DFT results

[r2SCAN] Ag diffusion along the Σ11 (113)[1-10] symmetric tilt grain boundary in fcc Rh (remark: this method missed its lab check): energy difference between substitutional Ag and the most stable state of Ag there = 0.00 eV, E(Ag_Rh + V_Rh pair) − E(most stable Ag state there) = 1.22 eV